DFT results

At1 Br3 Si1 in No. 31; mTASK (remark: doubtful); electron band mass: 5.82 m0
Ag2 Bi1 Cs4 P1 in No. 38; MS0; electron band mass: 0.36 m0
Rb6GaBAs4 in C2, on the lattice of Cs6GaBAs4; GGA-PBEsol; electron band mass: 0.31 m0
K2NiF4-type calcium orthogermanate in No. 139, -1.5% (001) biaxial strain; HSE; electron band mass: 0.41 m0
α-oxygen in No. 12, under 3 GPa pressure; HSE06+D3; electron band mass: 1.58 m0
Cd1 F1 O2 Sb1 in No. 11, +2% strain along the [010] axis, no transverse cell relaxation; r2SCAN+D3(BJ); electron band mass: 1.27 m0
C6H8N2O2 in No. 14, under 8 GPa pressure; DFT-LDA; electron band mass: 1.85 m0
Hf2 S5 Se1 Sn1 in No. 156, +3% (0001) biaxial strain; r2SCAN+D3(BJ); electron band mass: 0.61 m0
Cu2 S2 Te1 Ti1 in No. 44; r²SCAN (remark: doubtful); electron band mass: 2.17 m0
Zn4S2SeTe in Pm; GGA-PBEsol; electron band mass: 0.14 m0
Cl3 I1 O8 Rb4 in No. 44, +1% [010] uniaxial strain; r²SCAN; electron band mass: 0.88 m0
Hf2TiGeO8 in Cmmm; GGA-PBEsol; electron band mass: 0.95 m0
Na4MgSi2Se6 in C2, -3% uniaxial strain along [100], other dimensions held; r²SCAN; electron band mass: 0.73 m0
KNaBeGeI6 in R3; GGA-PBEsol (remark: doubtful); electron band mass: 0.89 m0
As1 Cd2 Cs4 Mg2 Sb3 in No. 42, under 1.5 GPa pressure; r²SCAN; electron band mass: 0.23 m0
Cd3 S5 Se2 Zn4 in No. 160, at the lattice parameters of Mg3Zn4S5Se2; r²SCAN; electron band mass: 0.17 m0